Compound, Symmetry, System, Method, Result, experimental value
ordered In0.625Sc0.375N, #81, -, SevenNet-l3i5 (machine-learned potential), formation energy -0.57 eV/atom, -
TaC (tantalum monocarbide), #216, +6.75% shear strain between [001] and [110], WC, computed band gap 0.00 eV, -
WO3 (tungstic oxide), #63, -, GGA-PBEsol, electron effective mass 0.39 m_e, "WO3 (P21/c): electron mass = 0.9 m_e (298 K, approximate value)"
ordered In0.6Ga0.4P0.4As0.6, #160, +1% biaxial strain in the (0001) plane, SevenNet-0 (machine-learned potential), volume 26.2 Å³/atom, -